Simulation summary

## Ir/Ge(110) Schottky junction
r²SCAN with HSE06 band edges results
barrier height ΦBn: 0.52 eV
barrier height ΦBp: 0.13 eV
experimental value: Ir on Ge: Schottky barrier for electrons 0.42 eV (300 K, n-type)

## B0.6Dy0.4O0.91N0.39 deposited on 4H-SiC
r²SCAN with hybrid band edges results
remark: a learned potential made the glass; this method failed a lab check: barrier for electrons; 4f levels left out
conduction band step from 4H-SiC to B0.6Dy0.4O0.91N0.39: 1.079 eV

## Pnnm RuP2(101) on Fdd2 Sr3As4(110)
r²SCAN+rVV10 with HSE06 band edges results
valence band step from Sr3As4 to RuP2: -0.23 eV
conduction band step from Sr3As4 to RuP2: -0.31 eV

## hexagonal BN(0001) grown on ML WSe2
r²SCAN+rVV10 results
remark: this method missed its lab check
bulk static dielectric constant of the film material along the film normal: 3.34
high-frequency relative permittivity ε∞ of the film's bulk crystal along the interface normal: 2.77

## NiSi/Si(001) Schottky junction, with O segregated at the interface
r2SCAN results
interfacial energy γ: 0.55 J m⁻²

## CuZn(110) on HfO2(−111) (baddeleyite structure)
r²SCAN+rVV10 results
remark: this method failed a lab check: a work of adhesion's change between two substrates
work of separation: 0.95 J m⁻²
work of adhesion (lesser of the work of separation and twice the metal surface energy): 0.95 J m⁻²
contact angle (CA): 114 deg

## Pb(111)/HfO2(001) (baddeleyite type)
r²SCAN+rVV10 results
remark: this method failed a lab check: a work of adhesion's change between two substrates
work of separation: 0.47 J m⁻²
work of adhesion (lesser of the work of separation and twice the metal surface energy): 0.47 J m⁻²
contact angle (CA): 89 deg

## MoSeS/ZrS2 van der Waals heterostructure
r²SCAN+rVV10 with HSE06 band edges results
remark: this method failed a lab check: barrier for holes
valence band step from MoSeS to ZrS2: -0.678 eV

## crystalline Ti3Zn on amorphous ZrO2
r2SCAN results
remark: a learned potential made the glass; this method failed its lab check
effective work function (EWF): 3.674 eV

## crystalline Pt electrode on Al2O3
r²SCAN with HSE06 band edges results
remark: a learned potential made the glass; doubtful
barrier height ΦBp: 2.72 eV

## Zn(0001)/C(111) (diamond type)
r²SCAN+rVV10 results
remark: this method failed its lab check
work of separation: 0.61 J m⁻²
work of adhesion (lesser of the work of separation and twice the metal surface energy): 0.61 J m⁻²
contact angle (CA): 87 deg

## crystalline CuPt electrode on ZrO2, with 4.5 O/nm² at the interface
r²SCAN with HSE06 band edges results
remark: a learned potential made the glass; doubtful
barrier height ΦBp: 2.24 eV

## crystalline HfTaC2 electrode on HfSiO4, with 4.5 O/nm² at the interface
r²SCAN with HSE06 band edges results
remark: a learned potential made the glass; doubtful
barrier height ΦBp: 4.688 eV

## cubic TiN(100) grown on tetragonal CuBSe2(110)
r²SCAN+rVV10 results
minimum interfacial distance: 2.72 angstrom
interfacial dipole energy: -1.07 eV

## V/α-Ga2O3(11-20) Schottky junction
r²SCAN with HSE06 band edges results
remark: this method failed its lab check
barrier height ΦBn: -0.03 eV
barrier height ΦBp: 4.66 eV

## monolayer MoS2 on CoSi2(110)
r²SCAN+rVV10 results
ideal work of separation (unrelaxed): 0.569 J m⁻²
interface distance d: 2.506 angstrom
contact work function: 5.012 eV
shift of the vacuum level caused by the 2D overlayer: -0.231 eV

## ζ-Fe2N-type W2C(101) grown on scheelite ZrGeO4(112)
r²SCAN+rVV10 results
minimum interfacial distance: 2.11 angstrom
interfacial dipole energy: 0.14 eV

## tetragonal AgInS2(103)/tetragonal CuGaTe2(103) junction
HSE06 results
remark: not checked against measurements
valence band step from CuGaTe2 to AgInS2: -1.08 eV
conduction band step from CuGaTe2 to AgInS2: -0.84 eV

## cubic Li2S(110) grown on rhombohedral CaSnF6(01-12)
r²SCAN+rVV10 results
work of separation: 0.80 J m⁻²
minimum interfacial distance: 1.94 angstrom
interfacial dipole energy: 0.15 eV

## cubic SiGe(110)/tetragonal Pb2ZrTiO6(110) [perovskite (100)] junction
r²SCAN+rVV10 with HSE06 band edges results
valence band step from Pb2ZrTiO6 to SiGe: 2.65 eV

## cubic ScAl3(111) grown on rhombohedral GeSb2Te4(0001)
r²SCAN+rVV10 results
remark: this method failed a lab check: work of separation
work of separation: 0.69 J m⁻²

## Ir host with Sb solute at T = 750 K
r2SCAN results
segregation free energy at grain boundaries (ΔF_seg): -1.021 eV
GB segregation energy at the energetically preferred site: -1.280 eV
solute-induced volume change ΔV per solute atom: 5.044 Å^3

## Pd3Tc on amorphous SiO2
r2SCAN results
remark: a learned potential made the glass
effective work function (EWF): 4.543 eV
metal work function after separation from the dielectric: 4.689 eV
work of separation W_sep without relaxation: 0.381 J m⁻²

## Zr0.8Ca0.2O1.8 deposited on 4H-SiC
dielectric-dependent PBE0 results
remark: a learned potential made the glass
calculated dielectric film band gap (Eg): 5.817 eV

## interface of Si0.15625Ge0.8125Sn0.03125 with Ge, pseudomorphic on Ge(001)
HSE06 + SOC results
conduction band step from Si0.15625Ge0.8125Sn0.03125 to Ge: -0.014 eV
valence band step from Ge to Si0.15625Ge0.8125Sn0.03125: -0.080 eV
calculated bandgap of Si0.15625Ge0.8125Sn0.03125: 0.811 eV
calculated bandgap of Ge: 0.716 eV

## orthorhombic SrCaSi(100) contacted by hexagonal LaZn5(11-21)
r²SCAN+rVV10 with HSE06 band edges results
remark: this method failed a lab check: a barrier's change between two metals on one substrate
barrier height ΦBn: 0.37 eV
barrier height ΦBp: 0.47 eV

## Hf0.8Sc0.2O1.9 deposited on 4H-SiC
r2SCAN results
remark: a learned potential made the glass
mass density of the insulator: 7.743 g/cm³
electronic contribution to the insulator's dielectric constant: 3.948

## orthorhombic VB(010) grown on Pu2C3-type Y2C3(100)
r²SCAN+rVV10 results
work of separation: 3.12 J m⁻²
minimum interfacial distance: 1.72 angstrom
contact potential difference V_CPD: 0.57 eV

## tetragonal TlInSe2(100) grown on monoclinic YTaO4(010)
r²SCAN+rVV10 results
work of separation: 0.47 J m⁻²
minimum interfacial distance: 2.80 angstrom
interfacial dipole energy: 0.18 eV

## fluorite-type PtIn2(111) grown on tetragonal Ga2Te5(100)
r²SCAN+rVV10 results
minimum interfacial distance: 2.71 angstrom
interfacial dipole energy: -1.37 eV

## cubic BAs(110)/tetragonal Ga2AsP(100) [zincblende (110)] junction
r²SCAN+rVV10 with HSE06 band edges results
valence band step from Ga2AsP to BAs: 0.12 eV
conduction band step from Ga2AsP to BAs: 0.12 eV

## bilayer FePS3
r²SCAN+rVV10 results
remark: this method failed a lab check: work of separation
work of separation: 0.269 J m⁻²